With r²SCAN, we obtain for MoB2P4 in R3m a K0 of 162 GPa. With our DFT code (PBEsol), we obtain for AlN: AlN with 5 N added, in charge state +2, structure b4b699 an energy relative to the initial configuration of -0.97 eV. Calculations on rhombohedral RbLuSe2 in R-3m with r2SCAN+rVV10 yield an enthalpy of formation of -2.0 eV atom⁻¹. Calculations on tetragonal CsLiS in P4/nmm with r2SCAN+rVV10 yield a mean atomic volume of 25 A^3/atom. Calculations on ErLuCl6 in C2 with HSE (remark: 4f levels left out) yield a calculated band gap of 6.1 eV. Calculations on tetragonal La2ON(111) in P4/mmm with r²SCAN yield a surface energy per unit area of 1.1 J/m^2. With GGA-PBE, we obtain for γ-titanium monoaluminide(101) in P4/mmm a surface energy per unit area of 1.7 J/m^2. With r2SCAN+rVV10, we obtain for rhombohedral AcAlF6 in R-3 a calculated band gap of 8.8 eV. With our DFT code (r2SCAN), we obtain for 10^18.78 cm⁻³ Be-doped BAs from growth at 900 °C and anion share 0.4 a log10 of the p-type carrier density in 1/cm³ of 18.78 and a supersaturation in energy terms of -0.345 eV. With VASP (PBEsol with hybrid band edges), we obtain for arsenic-doped ZnTe containing 10 mol% CdTe, with a dopant concentration of 10^16.65 cm⁻³, after growth in 10^0 bar of hydrogen at 1000 °C and anion share 0.2 a log10 of the p-type carrier density in 1/cm³ of 17.12, an acceptor level EA of 0.0519 eV, a log₁₀ of the solute saturation concentration in cm⁻³ of 19.55 and a supersaturation in energy terms of -1.28 eV. Calculations on monoclinic CaN in C2/m with r2SCAN+rVV10 yield an enthalpy of formation of -0.9 eV atom⁻¹. Calculations on monoclinic TaNb4Te3S in Cm with r2SCAN+rVV10 yield a mean atomic volume of 20 A^3/atom.